Calculated properties

AsIn$_{3}$P$_{2}$ in Pmm2 | DFT (PBEsol) | average volume per atom: 26.3 A^3/atom
ordered Mg$_{0.25}$Cd$_{0.25}$Zn$_{0.5}$ in Cmmm | r2SCAN meta-GGA | average volume per atom: 17.8 A^3/atom
Mg2ZnN2 in I4/mmm, -2% uniaxial strain along [100] | r2SCAN meta-GGA | average volume per atom: 11.6 A^3/atom
ordered In$_{0.5}$Al$_{0.5}$P$_{0.5}$Sb$_{0.5}$ in P3m1 | DFT (PBEsol) | average volume per atom: 27.1 A^3/atom
ordered CsNaMg$_{0.5}$Zn$_{0.5}$O$_{2}$ in C2 | r²SCAN-L | average volume per atom: 16.6 A^3/atom
Co$_{2}$IrTi$_{3}$ in P4/mmm | r2SCAN meta-GGA (remark: doubtful) | average volume per atom: 13.9 A^3/atom
Au2CuSn in R3m | r2SCAN meta-GGA | average volume per atom: 18.9 A^3/atom
antiferroelectric potassium cyanide | PET-OMat-S (machine-learned potential) | average volume per atom: 23.6 A^3/atom
AgSSeY in R3m | DFT (PBEsol) | average volume per atom: 21.6 A^3/atom
CoPtSi in F$\bar{4}$3m | SCAN | average volume per atom: 13.3 A^3/atom
BeSe$_{2}$Te$_{3}$Zn$_{4}$ in Cm | DFT (PBEsol) | average volume per atom: 24.4 A^3/atom
AgAl$_{3}$P$_{2}$Se$_{2}$ in P$\bar{4}$m2 | PET-OMAD-S (machine-learned potential) | average volume per atom: 22.2 A^3/atom